Formula, Case, Method, Remark, "Theoretical first moment of the majority-spin Zr d-derived in-gap band, measured from the VBM [eV]", "Theoretical bottom of the majority-spin Zr d level in the gap, above the valence band edge [eV]", Theoretical upper band edge of the in-gap Zr d level (majority spin) above the VB edge [eV], Filling fraction of the majority-spin Zr d state in the bandgap [%], "Zr contribution to the Zr d level within the band gap, majority-spin channel [%]"
GaAs (F-43m) with Zr on 3.12% of the Ga sites (6.9×10²⁰ cm⁻³), "periodic array of neutral dopants, at the undoped r2SCAN lattice, no spin-orbit coupling", TASK on r²SCAN geometries, not checked against measurements, 1.42, 1.34, 1.53, 50, 70